When Ca₄CrV₃O₁₂ (space group P1̄, No. 2) is calculated with DFT (r2SCAN), the mass density is 4.36 g/cc, the formation energy with respect to competing phases is 16 meV atom⁻¹, the energy of cohesion is 5.97 eV atom⁻¹ and the total density of states (TDOS) at EF is 0.17 per eV per atom.

We ran revTPSS on Au₃Be₄ (space group R3̄, No. 148) and found that its mass density is 12.30 g/cc and its total density of states (TDOS) at EF is 0.22 per eV per atom.

When BaCaMgTe3 (space group R3m) is calculated with DFT (r2SCAN), the mass density is 4.35 g/cc, the formation energy with respect to competing phases is 108 meV atom⁻¹ and the energy of cohesion is 3.70 eV atom⁻¹.

When V₃Cr₃Al₂ (space group Ia3̄d, No. 230) is calculated with DFT (r2SCAN), the mass density is 5.51 g/cc, the formation energy with respect to competing phases is 113 meV atom⁻¹, the energy of cohesion is 4.04 eV atom⁻¹ and the total density of states (TDOS) at EF is 0.78 per eV per atom.

When Ge₂₄Se₅ (space group Imm2, No. 44) is calculated with DFT (r2SCAN), the mass density is 4.73 g/cc, the formation energy with respect to competing phases is 30 meV atom⁻¹, the energy of cohesion is 3.70 eV atom⁻¹ and the total density of states (TDOS) at EF is 0.02 per eV per atom.

We ran DFT (r2SCAN) on AlGe (space group Pmma) and found that its mass density is 4.19 g/cc, its formation energy with respect to competing phases is 84 meV atom⁻¹, its energy of cohesion is 3.65 eV atom⁻¹ and its total density of states (TDOS) at EF is 0.25 per eV per atom.

We ran DFT (PBEsol) on ordered In₀.₅Ga₀.₅Pb (space group P4/nmm, No. 129) and found that its mass density is 9.33 g/cc, its formation energy with respect to competing phases is 56 meV atom⁻¹ and its total density of states (TDOS) at EF is 0.52 per eV per atom.

When CrVO4 (space group Imma) is calculated with r2SCAN+U, the mass density is 4.57 g/cc and the formation energy with respect to competing phases is 41 meV atom⁻¹.

When Hf₂CoCuSn₂ (space group Pmn2₁, No. 31) is calculated with DFT (r2SCAN), the mass density is 11.09 g/cc, the formation energy with respect to competing phases is 157 meV atom⁻¹, the energy of cohesion is 4.93 eV atom⁻¹ and the total density of states (TDOS) at EF is 0.56 per eV per atom.

When MnGaN₂ (space group Pna2₁, No. 33) is calculated with DFT (r2SCAN), the mass density is 5.51 g/cc, the formation energy with respect to competing phases is 198 meV atom⁻¹ and the energy of cohesion is 4.33 eV atom⁻¹.

When FeCoB₂ (space group Pmc2₁, No. 26) is calculated with DFT (PBEsol), the mass density is 7.44 g/cc and the total density of states (TDOS) at EF is 0.51 per eV per atom.

We ran DFT (r2SCAN) on Pd₂HfS₄ (space group I4₁/a, No. 88) and found that its mass density is 6.90 g/cc, its formation energy with respect to competing phases is 54 meV atom⁻¹ and its energy of cohesion is 4.75 eV atom⁻¹.